Compound	System	Theory	Remark	NQCC C_Q for ¹⁷O [MHz]
amorphous In-Ga-Zn oxide (In:Ga:Zn = 1:4:1)	O atom (bonded to 3 Ga; 3.06 Å from the defect) at an O vacancy (charge 0; the missing O was bonded to 1 In and 3 Ga; nearest metals Ga at 1.5 Å, Ga at 2.0 Å, Ga at 2.4 Å, In at 2.5 Å and Ga at 3.2 Å)	HSE06 on r2SCAN geometries	such values missed their lab check; a learned potential made the glass	6.29
amorphous indium gallium oxide with an atomic In:Ga ratio of 1:2	O atom (bonded to 2 In and 1 Ga; 3.03 Å from the defect) at an O vacancy (charge 0; the missing O was bonded to 1 In and 2 Ga; nearest metals Ga at 1.6 Å, In at 1.7 Å, Ga at 1.9 Å, Ga at 3.0 Å and Ga at 3.4 Å)	HSE06 on r2SCAN geometries	such values missed their lab check; a learned potential made the glass	4.43